Computed values

Calculations on gaseous NbF5(NH3)⁻ (doublet, anion of: amminepentafluoroniobium) with ωB97X-D3(BJ) yield a length of the shortest bond between central Nb and ligand F of 1.930 Å, a maximum Nb–F distance (central atom to ligand) of 1.998 Å, a Nb–N separation of 2.343 Å, a θ_min(F–Nb–F) of 89 degrees, a max. bond angle F-Nb-F of 174 degrees and a minimum F-Nb-N angle of 79 degrees.
Calculations on gaseous NbF5(PMe3) with PBE0-D3(BJ) yield a shortest Nb–F bond distance between the central atom and a ligand of 1.856 Å, a r_max(Nb–F), central atom to ligand of 1.872 Å, a Nb-P internuclear separation (center-ligand) of 2.713 Å, a q_IAO of the central Nb of 2.06 e and a Q_Bader of the central Nb of 3.06 e.
With PBE0-D3(BJ), we obtain for gaseous NbF4(NHtBu) a shortest Nb–F bond distance between the central atom and a ligand of 1.860 Å, a r_max(Nb–F), central atom to ligand of 1.876 Å, a Nb-N internuclear separation (center-ligand) of 1.925 Å, a q_IAO of the central Nb of 2.05 e and a Q_Bader of the central Nb of 2.98 e.